Calculated properties

transition-state theory on optB88-vdW//r2SCAN+rVV10 predicts that the reaction O-[C3H9Si]* + LaCp3 → O-La(C5H5)2* + [C3H9Si]C5H5 (LaCp3 = tris(cyclopentadienyl)lanthanum) at a full inhibitor layer of (dimethylamino)trimethylsilane (bound by SiMe3(NMe2) + H* → SiC3H9* + C2H7N; 2.5 per nm²) on a-HfO₂ (6.7 OH/nm²) (A = 1.19 nm², P = 10 Pa) (remark: not checked against measurements; one patch of a glass that a learned potential made; with estimated vibrations) has a log10 of net reaction events per site per second at 150 °C, disregarding competing reactions of -23.7, a log10 of net reaction events per site per second at 250 °C, disregarding competing reactions of -18.4 and a log10 of net reaction events per site per second at 350 °C, disregarding competing reactions of -15.7.

r2SCAN+rVV10 predicts that MoO2Cl2 adsorbed on a full inhibitor layer of benzaldehyde (bound by benzaldehyde → benzaldehyde*; 2.2 per nm²), less one molecule per cell, on clean TiN(100) surface (1.78 nm² supercell) has a closest Mo···N contact, Mo of the molecule to N of the surface of 2.02 Å, a closest O···Ti contact, O of the molecule to Ti of the surface of 1.92 Å, a height of the precursor Mo atom above the topmost heavy atom of the undisturbed layer of -1.8 Å and a Q_Bader(adsorbate) of -1.57 e.